Relaxed structures from a DFT study of these cases:
- an O vacancy with added SH near the interface of amorphous Al2O3 on amorphous InGaZnO4
- an O vacancy near the interface of amorphous Al2O3 on amorphous InGaZnO4

They can include metastable forms and reference structures, such as a clean host or a free molecule. Learned potentials proposed many of the starting structures, and made any amorphous part.

A periodic cell (Al52Ga20HIn20O157SZn20, charge +5, net moment 2 μB), relaxed in r2SCAN:
271
Lattice="11 0 0 0 11 0 0 0 25.6374" pbc="T T T"
Ga 8.262 3.712 0.042
O 7.566 9.44 0.214
O 0.296 9.96 0.194
In 2.582 3.989 0.45
O 5.712 7.157 0.615
Zn 3.499 0.603 0.698
Zn 6.862 0.133 0.787
In 9.423 9.149 1.033
O 5.819 3.228 1.138
O 9.005 5.229 1.08
Ga 5.697 5.286 1.05
In 3.613 7.523 1.08
In 0.023 6.2 1.208
O 1.45 7.775 1.154
O 3.851 5.387 1.35
Zn 0.057 2.987 1.547
O 0.25 1.06 1.646
O 9.088 3.041 1.595
O 3.041 2.252 1.671
O 3.303 9.944 1.693
Zn 1.438 9.696 1.796
O 0.906 4.554 2.223
O 5.776 0.336 2.445
O 8.693 10.705 2.378
O 9.626 7.552 2.515
Ga 5.775 2.184 2.566
O 6.417 5.607 2.829
Zn 8.423 5.877 2.943
Ga 10.286 0.369 3.019
O 4.309 7.778 3.087
O 0.322 9.802 3.43
Ga 2.869 2.129 3.466
Zn 8.862 2.99 3.534
In 4.213 9.966 3.556
O 7.166 2.2 3.783
O 1.045 6.794 3.757
O 4.62 2.789 3.905
Zn 4.971 4.808 3.915
Ga 1.332 4.956 4.004
Ga 10.692 8.033 3.955
In 7.31 10.982 4.102
O 9.399 4.664 4.24
O 1.629 3.105 4.327
Zn 2.877 7.205 4.268
In 6.033 7.423 4.279
O 2.913 0.546 4.436
O 10.066 1.556 4.408
O 3.215 5.277 4.596
O 5.939 9.493 4.594
O 7.929 6.999 4.971
Zn 1.454 10.216 4.996
O 2.905 8.957 5.095
Ga 5.877 2.592 5.448
O 8.736 10.088 5.355
O 6.233 4.417 5.498
Zn 0.197 2.947 5.596
O 10.662 8.229 5.76
In 8.333 5.113 5.94
O 6.764 1.073 5.954
O 0.891 4.955 5.987
O 5.035 6.959 6.11
In 9.668 0.6 6.356
In 2.86 4.184 6.428
Zn 2.993 1.03 6.471
In 8.655 8.321 6.535
O 4.322 2.522 6.593
O 0.663 10.832 6.648
Zn 0.333 6.638 6.703
In 3.886 8.467 6.881
O 1.683 2.46 7.023
O 9.835 2.649 7.001
Zn 5.715 5.515 7.271
O 4.182 10.62 7.27
O 9.43 6.423 7.358
O 1.769 7.837 7.559
In 6.412 10.953 7.631
O 7.506 4.48 7.78
O 7.077 8.956 7.766
Ga 0.777 9.406 7.795
O 8.502 0.51 8.133
O 4.096 4.637 8.108
In 8.162 2.632 8.508
Ga 4.518 2.778 8.519
O 6.165 1.933 8.65
In 0.348 2.922 8.562
O 10.117 9.191 8.643
Zn 8.615 5.589 8.964
O 4.184 8.535 8.994
O 6.008 6.283 9.153
O 1.956 9.958 9.228
Ga 3.891 10.467 9.151
O 3.445 1.365 9.43
Zn 2.337 7.901 9.537
O 9.64 3.892 9.572
In 6.278 8.307 9.572
O 1.852 3.678 9.788
O 5.725 10.486 9.805
O 10.863 1.35 9.914
In 9.342 10.916 9.96
Ga 4.732 5.339 10.064
Ga 10.016 7.977 10.076
Zn 1.567 0.511 10.2
O 0.585 7.083 10.184
O 8.402 7.083 10.211
O 4.704 3.5 10.364
Zn 6.198 1.352 10.566
O 8.149 1.603 10.611
O 3.241 6.446 10.599
In 1.398 5.348 10.884
Ga 3.098 2.731 10.974
O 9.865 9.379 11.338
In 9.71 2.768 11.439
O 2.106 1.379 11.797
O 5.458 5.948 11.845
Zn 7.391 6.454 11.809
O 3.321 9.282 11.811
Ga 4.261 7.53 11.886
O 5.922 8.509 11.908
O 0.107 4.234 12.141
O 5.168 1.218 12.183
O 2.818 4.093 12.349
Zn 4.969 10.315 12.283
O 8.364 4.617 12.414
H 9.253 4.993 12.561
O 10.131 1.198 12.82
Ga 9.86 8.739 13.085
Ga 0.941 1.016 13.153
O 8.28 7.672 13.168
Zn 4.284 5.06 13.256
Ga 2.284 8.937 13.336
Al 1.369 3.923 13.351
O 0.569 7.913 13.433
O 3.392 7.25 13.479
Ga 5.825 1.983 13.682
O 5.716 3.825 13.684
Ga 6.721 8.472 13.754
Al 7.449 4.056 13.888
O 7.696 2.283 13.964
O 6.226 10.22 14.005
O 1.373 10.486 13.968
O 1.105 2.473 14.259
O 1.539 5.264 14.414
O 9.516 9.789 14.537
In 9.14 0.891 14.729
Al 0.772 6.812 14.846
S 10.121 4.241 14.858
O 7.446 5.453 14.982
O 3.213 9.238 15.025
O 5.788 7.597 15.193
O 4.2 5.675 15.273
Al 3.791 7.551 15.33
O 5.195 1.436 15.36
Al 6.07 10.895 15.636
O 10.22 7.037 15.68
Al 1.947 10.273 15.736
O 2.896 3.367 15.876
Al 2.605 5.132 15.92
Al 5.848 5.657 15.851
O 2.123 6.982 15.958
Al 9.843 8.83 16.026
Al 1.234 2.391 16.09
O 7.731 0.154 16.197
O 0.065 4.096 16.179
Al 8.572 6.356 16.171
O 2.115 0.902 16.324
O 10.358 1.736 16.276
O 8.206 8.156 16.342
O 0.445 9.51 16.419
Al 4.437 2.696 16.452
O 5.65 4.034 16.734
O 5.498 9.71 16.775
Al 6.525 8.207 16.939
Al 9.53 3.19 16.991
O 8.76 4.86 17.159
O 7.843 2.552 17.294
O 6.718 6.342 17.312
O 4.129 7.606 17.31
Al 7.14 4.109 17.691
O 2.504 5.153 17.726
O 2.687 10.023 17.652
Al 7.803 0.885 17.817
Al 4.211 9.264 17.886
O 4.157 1.846 17.957
O 1.316 2.546 18.03
Al 2.524 0.917 18.177
Al 2.779 6.825 18.231
Al 0.935 9.437 18.156
O 1.354 7.775 18.567
O 6.369 0.372 18.687
O 9.289 0.598 18.735
O 9.951 3.205 18.713
Al 1.329 4.247 18.694
O 6.788 8.44 18.714
O 10.197 8.932 18.651
O 0.863 0.13 18.857
Al 10.8 1.664 18.905
O 0.074 5.464 18.915
Al 7.206 6.71 19.131
O 8.947 6.638 19.239
Al 10.701 7.233 19.266
O 7.395 4.601 19.358
Al 9.391 4.841 19.351
Al 5.005 1.369 19.503
O 4.553 9.249 19.648
Al 9.453 10.123 19.715
O 3.285 0.703 19.916
O 3.489 6.643 19.878
Al 6.362 9.857 19.864
O 2.027 4.114 20.323
O 5.959 6.313 20.325
O 5.878 2.706 20.419
O 0.487 1.83 20.557
O 7.971 10.106 20.576
Al 4.848 7.665 20.73
Al 0.996 0.09 20.783
Al 6.092 4.545 20.777
O 1.999 9.606 20.808
O 5.539 0.244 20.956
Al 2.999 5.426 21.048
O 0.058 7.324 20.996
Al 3.708 10.252 21.038
O 9.685 4.65 21.103
O 10.433 10.318 21.116
Al 1.383 2.946 21.517
O 6.213 8.674 21.462
Al 6.494 1.593 21.748
O 4.399 4.516 21.658
Al 1.608 8.068 21.761
Al 0.088 5.698 21.892
O 3.64 8.278 21.962
O 1.893 6.258 22.113
O 8.175 2.139 22.201
Al 7.594 9.482 22.185
O 7.131 4.723 22.281
Al 8.71 3.878 22.351
O 2.749 2.346 22.481
O 1.038 0.322 22.585
O 0.598 4.003 22.62
O 3.852 10.829 22.828
Al 4.152 3.3 22.922
Al 10.61 10.147 22.896
O 9.079 8.986 23.014
O 7.07 0.011 23.126
O 5.583 2.257 23.141
Al 2.483 0.799 23.344
O 0.745 8.741 23.279
O 10.146 5.955 23.352
O 5.05 6.452 23.519
Al 6.58 5.726 23.649
Al 4.165 7.918 23.605
Al 8.403 1.242 23.764
Al 9.374 7.412 23.835
Al 5.347 10.8 23.789
O 9.929 0.428 24.141
O 9.249 3.65 24.071
O 7.641 7.08 24.173
O 5.418 9.085 24.22
Al 0.008 4.167 24.255
O 4.067 3.443 24.677
O 2.877 8.091 24.774
O 2.112 0.659 25.008
Al 5.685 2.585 25.037
Al 1.082 8.399 25.025
O 6.664 4.593 25.052
O 7.508 1.913 25.172
O 0.434 2.683 25.249
Al 6.599 8.159 25.161
O 5.199 0.761 25.294
O 1.05 5.208 25.255
O 10.27 7.687 25.347
Al 0.364 0.834 25.42

A periodic cell (Al52Ga20HIn20O157SZn20, charge +5), relaxed in r2SCAN:
271
Lattice="11 0 0 0 11 0 0 0 25.6374" pbc="T T T"
O 0.249 9.909 0.215
Ga 8.302 3.705 0.29
O 7.54 9.463 0.283
O 5.529 7.132 0.37
In 2.561 3.945 0.479
Zn 6.966 0.262 0.747
Zn 3.562 0.537 0.67
Ga 5.678 5.306 1
O 8.89 5.322 1.031
In 9.401 9.093 1.04
In 10.894 6.128 1.115
In 3.511 7.477 1.121
O 1.362 7.717 1.143
O 5.928 3.29 1.162
O 3.831 5.346 1.381
O 9.136 2.659 1.603
O 0.438 0.971 1.735
O 3.172 2.209 1.667
Zn 0.032 2.911 1.656
O 3.277 9.889 1.684
Zn 1.408 9.665 1.82
O 0.915 4.539 2.168
O 5.773 0.341 2.41
O 8.708 10.679 2.382
Ga 5.701 2.184 2.545
O 9.62 7.538 2.51
O 6.368 5.685 2.782
Zn 8.399 5.839 2.886
Ga 10.283 0.369 3.012
O 4.286 7.755 3.087
Ga 2.844 2.096 3.445
Zn 8.818 2.966 3.46
O 0.304 9.773 3.454
In 4.202 9.953 3.536
O 7.097 2.218 3.788
Zn 4.942 4.81 3.846
O 1.044 6.773 3.797
O 4.577 2.8 3.912
Ga 10.687 8.01 3.946
Ga 1.327 4.938 3.964
In 7.295 10.993 4.072
O 9.361 4.626 4.224
O 1.583 3.078 4.274
Zn 2.869 7.189 4.303
In 6.014 7.418 4.283
O 2.909 0.533 4.441
O 10.05 1.538 4.423
O 3.197 5.251 4.589
O 5.927 9.494 4.57
O 7.903 6.975 4.964
Zn 1.435 10.22 4.995
O 2.888 8.955 5.096
O 8.699 10.085 5.347
Ga 5.873 2.6 5.42
O 6.196 4.436 5.481
Zn 0.154 2.949 5.567
O 10.631 8.203 5.76
In 8.303 5.086 5.923
O 6.772 1.093 5.962
O 0.874 4.916 5.979
O 4.997 6.949 6.112
In 9.63 0.602 6.342
In 2.855 4.156 6.407
Zn 2.999 1.022 6.465
In 8.623 8.304 6.492
O 4.332 2.507 6.612
O 0.626 10.82 6.649
Zn 0.287 6.596 6.675
In 3.853 8.459 6.878
O 1.678 2.45 7.018
O 9.818 2.653 7.023
Zn 5.676 5.479 7.251
O 4.173 10.602 7.275
O 9.384 6.401 7.356
O 1.722 7.807 7.548
In 6.391 10.964 7.614
O 7.034 8.958 7.692
O 7.475 4.449 7.779
Ga 0.739 9.384 7.773
O 8.479 0.507 8.13
O 4.059 4.601 8.13
In 8.143 2.624 8.546
In 0.332 2.934 8.539
Ga 4.491 2.739 8.553
O 6.145 1.914 8.726
O 10.098 9.174 8.666
Zn 8.532 5.602 8.959
O 4.139 8.502 8.998
O 5.954 6.257 9.148
O 1.925 9.918 9.22
Ga 3.87 10.434 9.151
O 3.413 1.329 9.427
Zn 2.251 7.846 9.497
In 6.246 8.289 9.473
O 9.625 3.881 9.634
O 5.716 10.431 9.804
O 10.867 1.321 9.894
O 1.748 3.66 9.889
In 9.339 10.864 9.923
Ga 4.638 5.325 10.031
Ga 9.968 7.974 10.109
Zn 1.585 0.506 10.164
O 0.497 7.029 10.229
O 8.308 7.162 10.161
O 4.609 3.494 10.409
Zn 6.219 1.262 10.613
O 8.178 1.527 10.643
O 3.128 6.417 10.554
Ga 3.024 2.76 11.028
In 1.309 5.329 11.006
In 9.826 2.616 11.41
O 9.864 9.375 11.376
H 8.706 4.831 11.708
O 2.123 1.339 11.797
O 5.302 5.96 11.821
Zn 7.201 6.644 11.75
Ga 4.163 7.512 11.832
O 3.264 9.257 11.821
O 7.767 4.69 11.883
O 5.842 8.476 12.032
O 5.193 1.176 12.24
O 0.043 4.15 12.294
Zn 4.904 10.287 12.381
O 2.714 4.131 12.472
O 10.216 1.146 12.869
Ga 9.811 8.778 13.141
Ga 1.022 0.958 13.19
O 8.229 7.738 13.188
Zn 4.296 5.012 13.271
Ga 2.195 8.881 13.312
O 3.241 7.138 13.393
Al 1.302 3.873 13.521
O 0.494 7.862 13.504
Al 7.439 4.068 13.56
Ga 5.871 1.975 13.716
O 5.723 3.826 13.738
O 7.751 2.305 13.825
Ga 6.668 8.479 13.831
O 1.434 10.44 14.02
O 6.206 10.231 14.098
S 9.445 4.922 14.189
O 1.238 2.362 14.333
O 9.613 9.852 14.611
In 9.215 0.972 14.747
O 1.221 5.086 14.768
O 7.973 5.462 14.862
O 3.326 9.192 14.926
Al 0.691 6.791 14.951
O 9.895 3.739 15.116
Al 3.734 7.487 15.117
O 4.14 5.66 15.296
O 5.761 7.554 15.28
O 5.297 1.519 15.442
Al 6.094 10.936 15.716
Al 2.116 10.195 15.764
O 2.962 3.389 15.92
O 2.155 7.014 15.895
O 10.284 7.107 15.947
Al 2.563 5.148 16.006
Al 1.459 2.248 16.109
Al 9.953 8.921 16.134
O 7.784 0.228 16.2
O 2.384 0.816 16.346
O 8.272 8.287 16.332
O 10.583 1.797 16.401
Al 8.632 6.475 16.38
O 0.587 9.533 16.44
Al 4.51 2.764 16.532
Al 5.371 5.975 16.501
O 5.513 9.687 16.806
Al 9.588 3.267 16.854
O 5.606 4.211 16.949
Al 6.668 8.334 16.965
O 8.857 4.911 17.221
O 7.926 2.617 17.261
O 6.893 6.425 17.327
O 4.295 7.314 17.472
O 2.825 9.879 17.635
Al 7.219 4.165 17.703
Al 7.854 0.947 17.829
O 2.494 5.142 17.8
O 4.271 1.89 18.02
O 1.503 2.525 17.992
Al 4.319 9.099 17.972
Al 2.687 0.894 18.215
Al 1.084 9.422 18.173
O 10.231 3.313 18.535
Al 2.852 6.728 18.489
O 1.466 7.765 18.616
O 10.283 8.971 18.592
O 6.435 0.396 18.668
O 9.365 0.634 18.687
Al 10.913 1.651 18.704
Al 1.244 4.196 18.734
O 6.837 8.488 18.73
O 0.986 0.131 18.782
O 0.114 5.555 18.826
O 8.998 6.721 19.192
Al 7.267 6.795 19.215
Al 9.447 4.899 19.251
Al 10.766 7.275 19.251
O 7.49 4.622 19.364
Al 5.108 1.372 19.564
O 4.609 9.261 19.693
Al 9.495 10.151 19.677
O 3.367 0.684 19.933
Al 6.371 9.865 19.916
O 3.531 6.601 20.108
O 6.02 6.292 20.336
O 0.5 1.835 20.432
O 5.99 2.721 20.45
O 1.932 4.141 20.389
O 8.02 10.111 20.541
Al 1.011 0.112 20.724
O 1.971 9.603 20.734
Al 6.182 4.519 20.797
O 5.663 0.283 20.966
O 9.779 4.652 20.972
O 0.097 7.337 20.987
Al 3.698 10.18 21.034
O 10.458 10.335 21.086
Al 2.966 5.36 21.194
Al 4.984 7.481 21.196
Al 1.295 2.905 21.53
O 6.298 8.699 21.516
O 4.418 4.463 21.695
Al 6.653 1.611 21.808
Al 1.617 8.094 21.772
Al 0.057 5.708 21.88
O 3.593 8.425 22.012
O 8.277 2.33 22.236
O 1.842 6.244 22.219
Al 7.65 9.604 22.201
O 7.186 4.818 22.292
Al 8.86 4.156 22.432
O 1.049 0.388 22.514
O 2.689 2.386 22.521
O 0.464 3.943 22.649
O 3.884 10.9 22.78
Al 4.159 3.238 22.932
Al 10.628 10.206 22.887
O 5.094 6.699 23.019
O 9.109 9.045 23.026
O 7.125 0.117 23.083
O 5.6 2.23 23.145
O 9.766 5.889 23.12
Al 2.488 0.79 23.329
O 0.775 8.805 23.266
Al 6.52 5.813 23.607
Al 4.139 8.079 23.657
Al 5.402 10.962 23.737
Al 8.663 1.634 23.848
Al 9.264 7.419 23.783
O 10.03 0.528 24.166
O 9.321 3.501 24.204
O 7.538 7.181 24.162
O 5.391 9.224 24.239
Al 0.094 3.914 24.344
O 4.07 3.466 24.68
O 2.838 8.039 24.791
O 2.148 0.5 24.985
Al 5.739 2.677 25.034
O 6.569 4.633 24.973
Al 1.035 8.375 25.014
O 7.516 1.978 25.194
O 0.99 5.157 25.192
O 10.254 7.644 25.237
Al 6.548 8.267 25.175
O 5.231 0.839 25.297
O 0.64 2.583 25.36
Al 0.444 0.749 25.5

A periodic cell (Al52Ga20HIn20O157SZn20, charge +5), relaxed in r2SCAN:
271
Lattice="11 0 0 0 11 0 0 0 25.6374" pbc="T T T"
O 7.543 9.488 0.228
O 0.255 9.924 0.216
Ga 8.296 3.754 0.293
In 2.573 3.962 0.504
O 5.645 7.184 0.62
Zn 6.989 0.28 0.733
Zn 3.553 0.562 0.693
Ga 5.691 5.308 1.043
In 9.389 9.106 1.018
O 8.951 5.335 1.079
In 10.926 6.152 1.145
In 3.543 7.499 1.106
O 5.855 3.26 1.162
O 1.377 7.733 1.157
O 3.84 5.366 1.404
O 9.097 2.672 1.595
Zn 10.997 2.928 1.632
O 0.409 0.991 1.739
O 3.11 2.214 1.698
O 3.266 9.919 1.71
Zn 1.399 9.664 1.829
O 0.918 4.517 2.199
O 5.776 0.336 2.405
O 8.701 10.684 2.384
O 9.61 7.576 2.515
Ga 5.694 2.175 2.558
O 6.372 5.619 2.837
Zn 8.413 5.863 2.908
Ga 10.272 0.378 3.022
O 4.236 7.763 3.108
Ga 2.809 2.092 3.478
Zn 8.802 2.965 3.456
O 0.3 9.788 3.473
In 4.188 9.954 3.56
O 7.084 2.222 3.808
Zn 4.885 4.795 3.844
O 1 6.77 3.8
O 4.554 2.783 3.922
Ga 1.292 4.935 3.991
Ga 10.665 8.031 3.96
In 7.282 10.989 4.067
In 5.992 7.401 4.231
O 9.371 4.602 4.253
Zn 2.823 7.195 4.307
O 10.044 1.543 4.446
O 1.602 3.083 4.39
O 2.894 0.533 4.482
O 3.161 5.263 4.614
O 5.927 9.475 4.563
O 7.888 6.965 4.92
Zn 1.431 10.22 5.008
O 2.868 8.946 5.135
Ga 5.831 2.582 5.426
O 8.69 10.097 5.353
O 6.148 4.421 5.49
Zn 0.094 2.998 5.622
O 10.602 8.207 5.781
In 8.252 5.074 5.903
O 6.697 1.058 5.952
O 0.819 4.929 5.998
O 5 6.961 6.087
In 9.654 0.588 6.359
In 2.793 4.14 6.41
Zn 2.933 1.017 6.526
In 8.566 8.307 6.463
O 4.288 2.502 6.63
Zn 0.205 6.588 6.699
O 0.654 10.808 6.69
In 3.853 8.438 6.897
O 9.831 2.622 7.097
O 1.654 2.478 7.15
Zn 5.594 5.454 7.183
O 9.268 6.414 7.349
O 4.124 10.583 7.317
O 1.698 7.752 7.58
In 6.359 10.95 7.62
O 7.01 8.95 7.728
O 7.445 4.373 7.75
Ga 0.75 9.348 7.789
O 8.469 0.47 8.125
O 4.011 4.622 8.136
Ga 4.484 2.74 8.545
In 8.149 2.591 8.564
O 6.138 1.905 8.72
In 0.309 2.91 8.678
O 10.119 9.087 8.678
Zn 8.143 5.769 8.862
O 4.128 8.435 9.028
O 5.995 6.246 9.08
Ga 3.828 10.384 9.185
O 1.92 9.855 9.268
O 3.393 1.335 9.464
Zn 2.229 7.717 9.506
In 6.24 8.306 9.539
O 9.559 3.725 9.781
O 5.653 10.431 9.809
In 9.335 10.756 9.898
O 10.858 1.22 9.952
Ga 4.649 5.338 9.997
Ga 10.017 7.878 10.122
Zn 1.568 0.424 10.243
O 1.62 3.619 10.166
O 8.29 7.201 10.168
O 0.5 6.866 10.317
O 4.602 3.51 10.378
Zn 6.19 1.236 10.587
O 3.143 6.384 10.647
O 8.133 1.325 10.695
Ga 3.066 2.674 11.019
In 1.38 5.296 11.329
H 8.611 4.636 11.366
O 9.955 9.299 11.367
In 9.715 2.454 11.479
O 5.392 6.022 11.738
Zn 7.319 6.601 11.794
Ga 4.235 7.567 11.842
O 3.334 9.297 11.848
O 2.189 1.262 11.854
O 7.804 4.66 11.903
O 5.929 8.529 11.954
O 5.209 1.252 12.239
Zn 4.961 10.342 12.375
O 2.885 4.029 12.544
O 10.784 4.131 12.581
O 10.221 1.021 12.879
Ga 9.921 8.7 13.122
Ga 1.022 0.896 13.18
Zn 4.463 5.118 13.197
O 8.311 7.692 13.174
Ga 2.303 8.849 13.361
O 3.398 7.195 13.454
O 0.608 7.787 13.451
Ga 6.005 2.07 13.648
O 5.859 3.909 13.736
Al 7.641 4.205 13.667
O 7.887 2.379 13.813
S 9.958 4.759 13.85
Ga 6.774 8.515 13.758
O 6.327 10.27 14.009
O 1.42 10.375 14.019
Al 2.189 3.609 14.08
O 1.181 2.273 14.375
O 9.612 9.758 14.584
In 9.162 0.85 14.705
O 1.47 5.059 14.703
Al 0.758 6.696 14.891
O 7.567 5.497 14.955
O 3.364 9.238 14.987
O 10.132 3.864 15.134
O 5.859 7.628 15.181
O 5.354 1.488 15.321
O 4.298 5.734 15.27
Al 3.88 7.564 15.322
O 3.164 3.445 15.598
Al 6.136 10.917 15.641
Al 5.967 5.668 15.789
O 10.29 7.043 15.808
Al 2.092 10.197 15.76
O 2.188 7.014 15.893
Al 2.748 5.233 16.003
Al 1.124 2.061 16.138
Al 9.943 8.842 16.112
O 7.797 0.21 16.194
Al 8.618 6.413 16.212
O 2.316 0.852 16.295
O 10.383 1.718 16.341
Al 4.609 2.724 16.402
O 8.27 8.217 16.355
O 0.554 9.544 16.438
O 5.735 4.088 16.724
Al 9.535 3.29 16.795
O 5.549 9.724 16.763
Al 6.595 8.235 16.93
O 8.835 4.922 17.184
O 7.914 2.621 17.271
O 6.797 6.373 17.281
O 4.161 7.591 17.329
Al 7.2 4.179 17.699
O 2.543 5.145 17.744
O 2.787 10.021 17.664
Al 7.856 0.954 17.813
O 4.259 1.926 17.915
O 1.435 2.578 17.878
Al 4.298 9.242 17.912
Al 2.665 0.94 18.162
Al 1.028 9.488 18.173
Al 2.822 6.835 18.296
O 10.189 3.327 18.493
O 6.421 0.418 18.647
O 1.415 7.826 18.568
O 10.245 9.008 18.596
O 9.329 0.669 18.745
Al 1.26 4.253 18.666
O 6.787 8.47 18.706
O 0.942 0.198 18.795
Al 10.838 1.697 18.82
O 0.112 5.586 18.777
Al 9.443 4.929 19.222
Al 7.231 6.75 19.151
O 8.979 6.729 19.207
Al 10.739 7.307 19.236
O 7.452 4.672 19.352
Al 5.107 1.45 19.503
O 4.577 9.274 19.672
Al 9.477 10.166 19.703
O 3.357 0.798 19.869
O 3.493 6.662 19.927
Al 6.381 9.895 19.871
O 1.951 4.166 20.317
O 5.97 6.345 20.323
O 5.982 2.75 20.44
O 0.511 1.885 20.469
O 7.997 10.131 20.554
Al 1.017 0.147 20.757
Al 6.141 4.577 20.814
Al 4.865 7.692 20.792
O 2.057 9.689 20.784
O 5.57 0.302 20.906
O 9.79 4.656 20.943
O 0.105 7.385 20.963
Al 3.768 10.372 21.004
Al 2.977 5.438 21.075
O 10.471 10.353 21.088
Al 1.341 2.977 21.521
O 6.227 8.722 21.472
O 4.395 4.532 21.638
Al 6.6 1.621 21.842
Al 1.65 8.126 21.763
Al 0.06 5.745 21.851
O 3.611 8.263 21.996
O 1.844 6.252 22.143
O 8.262 2.323 22.245
Al 7.588 9.586 22.198
O 7.186 4.841 22.295
Al 8.856 4.171 22.399
O 1.042 0.427 22.54
O 2.72 2.426 22.512
O 0.485 3.986 22.64
O 3.873 10.903 22.783
Al 4.155 3.355 22.945
Al 10.615 10.223 22.895
O 6.991 0.088 23.033
O 9.08 9.064 23.01
O 5.611 2.373 23.14
O 9.774 5.916 23.092
Al 2.493 0.835 23.34
O 0.771 8.819 23.256
O 5.019 6.449 23.512
Al 4.138 7.917 23.642
Al 6.571 5.769 23.69
Al 9.274 7.441 23.777
Al 5.356 10.835 23.786
Al 8.709 1.714 23.873
O 10.019 0.541 24.174
O 9.33 3.531 24.191
O 7.567 7.172 24.193
O 5.356 9.122 24.247
Al 0.11 3.947 24.336
O 4.063 3.484 24.705
O 2.831 8.052 24.791
O 2.153 0.535 24.994
Al 5.725 2.648 25.028
Al 1.043 8.39 25.012
O 6.688 4.616 25.073
O 7.513 1.964 25.188
O 1.003 5.169 25.215
O 10.271 7.657 25.23
Al 6.543 8.226 25.206
O 5.208 0.819 25.272
O 0.614 2.598 25.351
Al 0.443 0.763 25.503
